First-principles data

Q: What does HISS give for ZrPd3Si2 (P6/mmm)?
A: The theoretical band gap is 0.00 eV.

Q: What does LDA give for Rb4KH5 (R-3m) (-3% biaxial strain in the (0001) plane, other dimensions held)?
A: The energy relative to the unstrained cell is 5.318 meV/atom and the mean in-plane stress, positive in tension is -1.246 GPa.

Task: estimate the HSE result for Na3CrMo2O6 (C2/m) (remark: not the ground state).
Answer: magnetic moment 0.25 μB per atom

Task: estimate the r²SCAN result for Sr2Ru4Ge2AsP (Amm2) (biaxial ε∥ = +2%, (100) plane).
Answer: longest distance from Ge to its first shell of neighbours 2.442 Å and strain normal to the (100) plane -0.770 %

Q: What does HSEsol give for HfZrRuN3 (P3m1)?
A: The theoretical band gap is 0.00 eV.

Q: What does PET-OMAD-S (machine-learned potential) give for KLuO2 (P63/mmc)?
A: The volume is 14.7 Å³ per atom.

Task: estimate the GGA-PBEsol result for Ti3Zn2Ga (P-3m1).
Answer: resistivity times mean free path, ρλ (along c) 13.61 10⁻¹⁶ Ω m²

Q: What does r²SCAN give for AlBNP (Pmm2) (remark: without LO-TO splitting)?
A: The highest zone-center phonon is 799 cm⁻¹.

Q: What does LDA give for ordered ZnSe0.8Te0.2 (Imm2)?
A: The electron effective mass is 0.08 electron masses.

Q: What does PET-MAD-S 1.6 (machine-learned potential) give for rock-salt VC?
A: The highest zone-centre vibration of the computed cell is 601.5 cm⁻¹.

Q: What does HSE give for MgHfZnGa (Pmmm) (+2.25% biaxial strain in the (010) plane)?
A: The density of states within about 0.2 eV of the Fermi level is 0.262 states/eV per atom, the mean Fermi velocity is 7.489 10⁵ m/s, the energy relative to the unstrained cell is 9.427 meV/atom and the mean in-plane stress, positive in tension is 3.692 GPa.

Q: What does WC give for Ti5Ir3 (P4/mmm)?
A: The density of states within about 0.2 eV of the Fermi level is 0.673 states/eV per atom.

Task: estimate the HSE result for NbMo5W2 (P-4m2).
Answer: theoretical band gap 0.00 eV

Q: What does SevenNet-0 (machine-learned potential) give for YScAg4 (C2/m) (ε_biax = +1.5% in the (010) plane, all other strains zero)?
A: The lowest optical phonon at the zone centre (negative if imaginary) is 63.88 cm⁻¹.

Q: What does RS-DDH give for CdTe (+3% uniaxial strain parallel to [110])?
A: The theoretical smallest direct gap is 1.372 eV.
Experimentally, unstrained CdTe (F-43m) has a band gap of 1.56 eV (0 K).

Q: What does SevenNet-0 (machine-learned potential) give for MgAgBi (P6_3mc)?
A: The lowest optical phonon at the zone centre (negative if imaginary) is 26.40 cm⁻¹.

Task: estimate the HSE result for NaAlSnTeSe3 (P1) (at 4 GPa).
Answer: theoretical band gap 2.61 eV

Q: What does GGA-PBEsol give for AgCuBi (F-43m)?
A: The volume is 20.4 Å³ per atom.

Task: estimate the HSE result for Ti2Ir (I4/mcm).
Answer: lowest optical phonon at the zone centre (negative if imaginary) 122.4 cm⁻¹

Q: What does optB88-vdW give for Hg6S5Se (C2/m) (remark: doubtful: it includes the strain energy of another functional's geometry)?
A: The formation energy is -0.07 eV per atom.

Task: estimate the GLLB-SC result for AlGa3P2Sb2 (C2) (biaxial ε∥ = -3%, (100) plane).
Answer: theoretical band gap 1.60 eV

Q: What does LDA give for BaSbO3 (R-3)?
A: The volume is 14.7 Å³ per atom.

Task: estimate the AM05 result for Cd4SnTe5 (R3m).
Answer: theoretical band gap 0.75 eV

Q: What does BLYP give for Ir2MnAl (P4/mmm)?
A: The volume is 14.6 Å³ per atom.